Simulation summary

[DFT (LDA)] monoclinic NiRu (C2/m): DOS within ~0.2 eV of E_F = 1.112 states/eV per atom, mean Fermi speed = 3.424 10⁵ m/s
[MACE-MPA-0 (machine-learned potential)] spinel In2CdO4 (Fd-3m): polycrystalline longitudinal elastic wave velocity v_l = 5.248 km/s, transverse wave speed c_T in a polycrystalline solid = 2.559 km/s, Θ_D (elastic) = 351.3 K
[revTPSS] monoclinic ordered Sn0.5Si0.5O2 (Pc), aluminum-for-silicon substitution, 1 out of 4: M_tot per cell = 1 μ_B, max. atomic spin moment m_s = 0.387 μ_B
[PET-MAD-S 1.6 (machine-learned potential)] orthorhombic ordered Sn0.5Ge0.5Se (Pmc21), nanosheet, layer count 1 (remark: doubtful: it includes the strain energy of another functional's geometry): E_form = -0.2 eV atom⁻¹
[rev-vdW-DF2] 1T-CrTe2: average volume per atom = 25 Å³/atom
[DFT-PBEsol] tetragonal Ga2AsN (P-4m2): cell parameter a = 3.590 Å, c = 5.091 Å, mass per unit volume = 5.779 g/cm^3, nearest-neighbor distance averaged over all atoms = 2.133 Å, average distance from Ga to its 2 nearest neighbors = 2.055 Å
[PBE+D3(BJ)] trigonal SnTiS3Se (P3m1): cell parameter a = 3.555 Å, c = 11.54 Å
[DFT (r2SCAN)] gamma′-AlNi3 (Pm-3m), (111) surface, 6.1 Å thick layer: net spin moment = 0.3 μB/atom
[DFT-PBEsol] rhombohedral ZrSiC2 (R3m): cell parameter a = 3.286 Å, c = 16.89 Å
[r2SCAN+rVV10] monoclinic MoNbAs4 (C2/m), (100) surface, 16.8 Å thick layer: workfunction = 4.8 eV
[DFT-PBEsol] trigonal Al3Ni2Co (P-3m1), copper-for-cobalt substitution, 1 out of 6: cell parameter a = 4.041 Å, c = 4.953 Å, mean dopant–neighbour distance over the 8 closest atoms = 2.517 Å, ΔV/V (per-atom volumes) = 0.716 %
[DFT (LDA)] PbGeO3 (C2/m): hole conductivity effective mass (directional harmonic mean) = 0.573 m0